(210) MgSc2O4 surface in #227
functional: DFT-r2SCAN
surface energy γ: 1.65 J/m²

MgBeTe2 in I-42d, (110) surface
functional: r2SCAN+rVV10
surface energy γ: 0.49 J/m²

(11-22) Y5Sb3 surface in #193
functional: DFT-r2SCAN
surface energy γ: 0.94 J/m²

YAl in Pm-3m, (221) surface
functional: DFT-r2SCAN
remark: perhaps lowered by a distortion
surface energy γ: 1.26 J/m²

(111) Th3Sn2N2 surface in #12
functional: r2SCAN+rVV10
surface energy γ: 1.07 J/m²

(001) inverse spinel MgGa2O4 surface in #74
functional: DFT-r2SCAN
surface energy γ: 1.49 J/m²

(111) Na2Mn(SO4)2 surface in #15
functional: r2SCAN+U
remark: perhaps lowered by a distortion
surface energy γ: 0.39 J/m²

(111) ThCu2Ge2 surface in #12
functional: DFT-r2SCAN
surface energy γ: 1.28 J/m²